First-principles data

- Al$_{3}$Ga$_{2}$BN$_{6}$ (P3m1): PET-OMAD-S (machine-learned potential) elastic tensor component C$_{44}$ 97.03 GPa, ν$_{VRH}$ 0.339, calculated Vickers hardness (empirical relation) 11.11 GPa, v$_{L}$ (polycrystal) 8.340 km/s, polycrystalline shear wave velocity 4.118 km/s, Debye temperature from elastic constants 637.7 K
- sodium molybdenum sulfide NaMoS3 (No. 221): PBE D(E) averaged from about 0.2 eV below to about 0.2 eV above E$_{F}$ 0.535 states/eV per atom